Calculated properties

| formula | space group | system | theory | remark | result |
|---|---|---|---|---|---|
| ordered CdS$_{0.2}$Se$_{0.8}$ | R3m | - | DFT (LDA) | - | hole eff. mass (directional harmonic avg.) 0.125 m_e; G$_H$ 16.82 GPa; Young's modulus E in the Hill approximation 45.99 GPa; c$_{11}$ 85.24 GPa; c$_{12}$ 46.10 GPa |
| Ni2CuAl | I4/mmm | -0.5% biaxial strain in the (001) plane | DFT-r2SCAN | - | lowest optical-branch frequency at the BZ center (negative for an imaginary mode) 200.3 cm^-1 |
| IrNi intermetallic | P4/mmm | - | PET-OMAD-S (machine-learned potential) | without LO-TO splitting | top zone-centre optical mode 246 cm^-1 |
| NaICl$_2$ | P6$_3$/mmc | - | r2SCAN+D4 | - | relative permittivity ε$_r$ (electronic contribution, averaged over directions) 3.102; polarization-averaged long-wavelength refractive index 1.761 |
| MgPb$_3$SnS$_5$ (magnesium lead tin sulfide) | R3m | -1.2% strain applied along the [0001] axis | DFT (LDA) | - | mean atomic volume 23 Å³/atom |
| BaCu2O2 | I41/amd | +4.5% shear strain between [001] and [100] | DFT-r2SCAN | - | strain energy 1.945 meV atom⁻¹; τ 0.845 GPa |
| ordered Mg$_{0.2}$Cd$_{0.8}$O | I-4 | - | PBEsol0+SOC | - | mean atomic volume 15 Å³/atom |
| Ni$_2$CaSiAs | I4mm | - | DFT-r2SCAN | - | formation energy per atom -0.7 eV/atom |